DFT results

| compound | space group | case | functional | remark | highest zone-center phonon [cm⁻¹] | experiment |
|---|---|---|---|---|---|---|
| TaTe4 | P4/mcc | +1.12% shear strain between [110] and [001] | PET-OMat-S (machine-learned potential) | without LO-TO splitting | 177 | - |
| Zr6Ti4MgAg | I4/mmm | - | r²SCAN | without LO-TO splitting | 268 | - |
| Sr2LaNi | P4mm | - | PET-OMat-S (machine-learned potential) | without LO-TO splitting | 132 | - |
| HfIrSi2 | Pmn21 | - | GGA-PBEsol | without LO-TO splitting | 404 | - |
| In4Al3GaO12 | P-1 | - | r²SCAN | without LO-TO splitting | 703 | - |
| BaSm2O3 | P-3m1 | - | MACE-MPA-0 (machine-learned potential) | without LO-TO splitting | 314 | - |
| B2PSb | C2/m | - | PET-OMat-S (machine-learned potential) | without LO-TO splitting | 415 | - |
| Si | C2/m | - | r²SCAN | without LO-TO splitting | 543 | Si (diamond, Fd-3m): highest zone-centre phonon = 520.2 cm⁻¹ (single crystal, 298 K, Raman scattering) |